Computed values

1. a-SiO2 (4.1 OH/nm²), band of the antisymmetric Si-O stretch of O bonded to two Si (the higher in wavenumber of 2 such; one mode per cell) at the reacting site after the step O-H* + O-Si(nPr)Cl2* → (O)2Si(nPr)Cl* + HCl (earlier: Si(nPr)Cl3 binds at O-H and loses Cl as HCl), 1.5 nm² cell: r2SCAN+rVV10 (remark: one small patch, and a learned potential made the glass; the product may have lower forms) average bond length for the stretching mode 1.630 angstrom, Cartesian spring constant between the bonded atoms along the internuclear axis 24.9 eV/Å²